DFT results

crystal, space group, functional, result
C13H11NO4, P-1, r²SCAN+SOC, hole-band spin splitting 0.00 meV; α (VB spin splitting) 0.00 eV Å; conduction-electron spin splitting 0.00 meV; CB spin-splitting coefficient α 0.00 eV Å
C4H4O3N2, P-1, r²SCAN+SOC, hole-band spin splitting 0.00 meV; α (VB spin splitting) 0.00 eV Å; conduction-electron spin splitting 0.00 meV; CB spin-splitting coefficient α 0.00 eV Å
C₈H₂CdCl₂O₄, P2₁/c, r²SCAN+SOC, hole-band spin splitting 0.00 meV; α (VB spin splitting) 0.00 eV Å; conduction-electron spin splitting 0.00 meV; CB spin-splitting coefficient α 0.00 eV Å
Y6PoO12, R-3, r²SCAN+SOC, hole-band spin splitting 0.00 meV; α (VB spin splitting) 0.00 eV Å; conduction-electron spin splitting 0.00 meV; CB spin-splitting coefficient α 0.00 eV Å
SrAu₂O₄, I4₁/a, r²SCAN+SOC, hole-band spin splitting 0.00 meV; α (VB spin splitting) 0.00 eV Å; conduction-electron spin splitting 0.00 meV; CB spin-splitting coefficient α 0.00 eV Å
BaLaAgTe3, Cmcm, r²SCAN+SOC, hole-band spin splitting 0.00 meV; α (VB spin splitting) 0.00 eV Å; conduction-electron spin splitting 0.00 meV; CB spin-splitting coefficient α 0.00 eV Å
Y2TeO6, P321, r²SCAN+SOC, hole-band spin splitting 0.00 meV; conduction-electron spin splitting 0.00 meV
CsRbSe, Pnma, r²SCAN+SOC, hole-band spin splitting 0.00 meV; α (VB spin splitting) 0.00 eV Å; conduction-electron spin splitting 0.00 meV; CB spin-splitting coefficient α 0.00 eV Å
C8H4O6U, C2/c, r²SCAN+SOC, hole-band spin splitting 0.00 meV; α (VB spin splitting) 0.00 eV Å; conduction-electron spin splitting 0.00 meV; CB spin-splitting coefficient α 0.00 eV Å
Fr₂Ga₃, I4/mmm, r²SCAN+SOC, hole-band spin splitting 0.00 meV; α (VB spin splitting) 0.00 eV Å; conduction-electron spin splitting 0.00 meV; CB spin-splitting coefficient α 0.00 eV Å
full-Heusler Li₂TlBi, -, r²SCAN+SOC, hole-band spin splitting 0.00 meV; α (VB spin splitting) 0.00 eV Å; conduction-electron spin splitting 0.00 meV; CB spin-splitting coefficient α 0.00 eV Å
LiH₂I, Cmcm, r²SCAN+SOC, hole-band spin splitting 0.00 meV; α (VB spin splitting) 0.00 eV Å; conduction-electron spin splitting 0.00 meV; CB spin-splitting coefficient α 0.00 eV Å